DFT results

compound, symmetry, functional, remark, transverse speed of sound in a polycrystal [km/s], elastic Debye temperature [K]
GaAlS2, Pnma, PBEsol, -, 2.706, 326.0
Cs2CoRhS4, Imm2, PET-OMat-S (machine-learned potential), doubtful: it relaxed to a cell whose proportions differ from the given one's by over 8%, 1.422, 154.0
Nb2VAl3, C2/m, PBEsol, -, 3.515, 468.2
Y2TeSeF2, C2/m, PET-MAD-S 1.6 (machine-learned potential), -, 2.420, 284.2
ordered Ba0.25Ca0.75Si2, R32, HISS, -, 3.270, 386.1
La2Lu2PSbBi2, P2/m, PBEsol, -, 2.028, 217.6
Cs4Na2Li2Te3Se, Fmm2, PET-OMat-S (machine-learned potential), -, 1.415, 140.1
InGaS2Te, Cc, PET-MAD-S 1.6 (machine-learned potential), -, 1.909, 205.3
Mo2SnPb3, Fmm2, PET-OMat-S (machine-learned potential), -, 2.119, 247.8
ordered Mg0.8Zn0.2O, Immm, PBEsol, -, 5.123, 799.5
ordered RuAl0.25Ga0.75, Im-3m, PET-OMAD-S (machine-learned potential), -, 3.039, 427.0
In2SeBr2Cl2, Fmmm, MACE-MPA-0 (machine-learned potential), -, 1.273, 130.7
Na3Sr3Zn3BiAs2, Imm2, PBEsol, -, 1.957, 219.8
BeCdHg3Te5, P1, PET-OMat-S (machine-learned potential), -, 1.555, 160.8
Zn2ZrO4, Imma, PBEsol, -, 3.112, 457.0
Rb2AuBi, Cmcm, LDA, -, 0.983, 100.8